orthorhombic Au3Pd3V2 [Fmmm] was studied in r2SCAN meta-GGA, where its spin polarization near E_F equals 84.84 %, its isotropic shear modulus μ (Hill approximation) equals 43.23 GPa, its isotropic Young's modulus in the Voigt–Reuss–Hill (VRH) scheme equals 117.8 GPa, its maximum local spin moment equals 2.417 Bohr magnetons, its ν_VRH equals 0.363 and its aggregate compressional wave velocity V_P equals 3.897 km/s.

tetragonal CoTa5W4 [P4/mmm] was studied in PBEsol+DMFT, where its largest long-lived d-shell local moment in the paramagnetic state equals 0.393 Bohr magnetons, its largest instantaneous d-shell magnetic moment equals 1.525 Bohr magnetons and its ratio of the quasiparticle effective mass to the band mass equals 1.134.

Heusler Pd2SbY was studied in MACE-MPA-0 (machine-learned potential), where its compression modulus equals 96 GPa.

rhombohedral Cd2S3Se2Sn3 [R-3m] was studied in HSE06 hybrid DFT (remark: doubtful: it includes the strain energy of another functional's geometry), where its ΔE_f equals -0.44 eV/atom.

Within optB88-vdW, Mn8Sn [I4/mmm] is found to have a calculated electronic band gap of 0.00 eV.

tetragonal O2Sr [I4/mmm] (ε = +2% along [100], all other strain components zero) was studied in OFR2, where its calculated electronic band gap equals 2.79 eV.

Within r2SCAN meta-GGA, hexagonal In2Lu [P6/mmm] is found to have a unit-cell parameter a of 4.983 Å, a c-axis length of 3.357 Å, a theoretical density of 9.304 g/cm^3 and a mean nearest-neighbour distance of 3.028 Å.

monoclinic Ni2SSe3 [C2/m] (C2/m chemical order, 42% hetero-pairs) was studied in BEEF-vdW, where its near-Fermi-level density of states (DOS, window half-width ≈ 0.4 eV) equals 0.494 states/eV per atom.

Within r²SCAN+D3(BJ), triclinic C8H6N2O2Se4 [P-1] is found to have a ΔE_f of -0.10 eV/atom.

Hf2Co6B [Fm-3m] was studied in SCAN (remark: doubtful: it includes the strain energy of another functional's geometry), where its ΔE_f equals -0.36 eV/atom.

orthorhombic Ga6MnNi5 [Immm] (biaxially strained by -1% in the (001) plane) was studied in r2SCAN meta-GGA (remark: not the ground state; doubtful: it relaxed to a cell whose proportions differ from the given one's by over 8%), where its near-Fermi-level density of states (DOS, window half-width ≈ 0.4 eV) equals 0.465 states/eV per atom, its spin polarization near E_F equals -14.00 %, its maximum local spin moment equals 3.377 Bohr magnetons, its strain energy E_s equals 1.767 meV per atom and its mean in-plane stress σ_∥ (positive = tensile) equals -2.384 GPa.

kesterite Cu2S4SiZn [I-4] was studied in AM05, where its effective mass of electrons equals 0.22 m₀.

Pt3Al [Pm-3m] (+0.8% biaxial strain in the (110) plane) was studied in MEAM (force field), where its strain energy E_s equals 2.032 meV per atom and its mean in-plane stress σ_∥ (positive = tensile) equals 2.799 GPa.

stibnite Sb2S3 [Pnma] (+0.75% biaxial strain in the (100) plane) was studied in rev-vdW-DF2, where its direction-averaged hole mass m_h (harmonic mean) equals 0.793 m₀, its strain energy E_s equals 0.701 meV per atom and its mean in-plane stress σ_∥ (positive = tensile) equals 0.637 GPa.

Within DFT (PBEsol), C40 CrSi2 [P6222] is found to have a calculated E_g (direct) of 0.525 eV. Experimentally, CrSi2 (P6222) has a smallest direct gap of 0.67 eV (optical absorption).

tetragonal Sb2Sc [P4/nmm] (in the USb2 lattice) was studied in DFT (PBEsol), where its mean nearest-neighbour distance equals 3.013 Å and its avg. NN distance at the Sc site (9 neighbors) equals 3.121 Å.

tetragonal FeMgSc2 [P4/mmm] was studied in DFT (PBEsol) (remark: doubtful: differences from other cells or methods may come from unequal k-meshes, smearings or other settings), where its isotropic shear modulus μ (Hill approximation) equals 35.07 GPa, its isotropic Young's modulus in the Voigt–Reuss–Hill (VRH) scheme equals 89.81 GPa, its C11 equals 171.1 GPa, its C12 equals 23.48 GPa, its C13 equals 49.29 GPa and its C33 equals 69.37 GPa.

Within rMS-RPBEl, trigonal NbS6Se4Sn4 [P3m1] (+3.6% [11-20]/[1-100] shear strain) is found to have a near-Fermi-level density of states (DOS, window half-width ≈ 0.4 eV) of 0.172 states/eV per atom.

Within DFT (PBEsol), tetragonal Dy2Pt3ReSi4 [P-4m2] is found to have a ΔE_f of -1.01 eV/atom.

monoclinic C14H24Si2 [C2/m] (at p = 2 GPa) was studied in HSE06+D3, where its calculated E_g (direct) equals 5.612 eV and its direction-averaged hole mass m_h (harmonic mean) equals 2.228 m₀.

Within DFT (PBEsol), CoNiZnO4 [Imma] (at 2.5 GPa) is found to have a near-Fermi-level density of states (DOS, window half-width ≈ 0.4 eV) of 0.349 states/eV per atom, a spin polarization near E_F of 65.97 % and a maximum local spin moment of 0.791 Bohr magnetons.

Within HSE06 hybrid DFT, hexagonal Hf3PtSb2Zr3 [P-62m] (biaxially strained by +1% in the (0001) plane) is found to have a V/N of 21.7 Å³ per atom.

Within DFT (PBEsol), Mn3Sn2S2 [R-3m] is found to have a calculated electronic band gap of 0.00 eV.

Ca2Al2Te5 [P-3m1] (+1.6% biaxial strain in the (0001) plane, other dimensions held) was studied in rev-vdW-DF2, where its calculated electronic band gap equals 0.20 eV.